First-principles data

| Formula | Symmetry | Case | Functional | Remark | Result |
|---|---|---|---|---|---|
| Bi3SbSe4Te2 | - | sheet | WC | doubtful: it includes the strain energy of another functional's geometry | energy of mixing from Bi2Se2Te and Sb2Se2Te as such sheets 0.916 meV/atom |
| ordered W0.5Mo0.5Te2 | Pmn2_1 | ultrathin sheet, 1 layer | rev-vdW-DF2 | - | cleavage energy 0.4 J/m2 |
| ordered Ga0.5Al0.5As | Pmn2_1 | (1 0 0) surface plane, 6.1 Å film | PBE | - | electron affinity 4.8 eV |
| TlIn2I3 | - | ultrathin sheet | PBE | - | ionization potential 4.9 eV |
| ordered Sn0.25Ge0.75 | R3m | - | PBEsol | - | lattice constant a 4.175 Å; lattice constant c 20.48 Å |
| MgZn3O4 | P3m1 | neutral Zn vacancy (site 3 of 3), 32-atom cell | PBEsol | doubtful: the moment doesn't fit the electron count, so bands are partly filled on this k-mesh | net spin moment of the cell 1.75 μB; largest spin moment on one atom 0.231 μB |
| Pb2SnSe2Te | I4/mmm | - | PBE | doubtful: it includes the strain energy of another functional's geometry | formation energy -0.4 eV/atom |
| PtNiZn2 | Pmmm | (1 1 0) surface plane, 6.4 Å film | PBEsol | - | surface energy 1.6 J/m2 |